First-principles data

Compound & System & Theory & Remark & Result \\
\hline
a-Al2O3 (7.2 OH/nm²) & MoO2Cl2 adsorbed on a full inhibitor layer of octylphosphonic acid (bound by OctPO3H2 → OctPO3H2*; 4.5 per nm²), less one molecule per cell,, surface cell area 1.11 nm² & transition-state theory on rev-vdW-DF2//r2SCAN+rVV10 & not checked against measurements; one patch of a glass that a learned potential made; the reference layer relaxed to a lower form; the slab has a lower form; with estimated vibrations & Arrhenius parameter Ea of molecular desorption at 400 °C 0.57 eV; decadic logarithm of the molecular desorption rate constant in s⁻¹ at 250 °C 11.7; decadic logarithm of the molecular desorption rate constant in s⁻¹ at 400 °C 13.0 \\
a-HfO2 (6.7 OH/nm²) & trimethylindium adsorbed on a full inhibitor layer of butanethiol (bound by BuSH + OH* → C4H9S* + H2O; 3.3 per nm²), less one molecule per cell,, surface cell area 1.19 nm² & transition-state theory on optB88-vdW//r2SCAN+rVV10 & not checked against measurements; one patch of a glass that a learned potential made; with estimated vibrations & Arrhenius parameter Ea of molecular desorption at 250 °C 1.06 eV; decadic logarithm of the molecular desorption rate constant in s⁻¹ at 150 °C 6.2; decadic logarithm of the molecular desorption rate constant in s⁻¹ at 250 °C 8.6; decadic logarithm of the molecular desorption rate constant in s⁻¹ at 350 °C 10.2 \\
amorphous SiO2 slab terminated by 4.1 F per nm² & bis(cyclopentadienyl)ruthenium adsorbed, surface cell area 1.45 nm² & transition-state theory on rev-vdW-DF2//r2SCAN+rVV10 & not checked against measurements; one patch of a glass that a learned potential made; the slab has a lower form & Arrhenius parameter Ea of molecular desorption at 250 °C 0.42 eV; decadic logarithm of the molecular desorption rate constant in s⁻¹ at 150 °C 11.1; decadic logarithm of the molecular desorption rate constant in s⁻¹ at 250 °C 12.1; decadic logarithm of the molecular desorption rate constant in s⁻¹ at 350 °C 12.7; decadic logarithm of the molecular desorption rate constant in s⁻¹ at 450 °C 13.2 \\
TiN (100), bare & bis(ethylcyclopentadienyl)ruthenium adsorbed on a full inhibitor layer of (dimethylamino)dimethyl(octyl)silane (bound by SiMe2(nOct)(NMe2) → SiC12H28N* + ½ H2; 1.1 per nm²), less one molecule per cell,, surface cell area 1.78 nm² & transition-state theory on rev-vdW-DF2//r2SCAN+rVV10 & not checked against measurements; its electronic state is in doubt; with estimated vibrations & Arrhenius parameter Ea of molecular desorption at 250 °C 0.98 eV; decadic logarithm of the molecular desorption rate constant in s⁻¹ at 150 °C 6.6; decadic logarithm of the molecular desorption rate constant in s⁻¹ at 250 °C 8.8; decadic logarithm of the molecular desorption rate constant in s⁻¹ at 350 °C 10.3 \\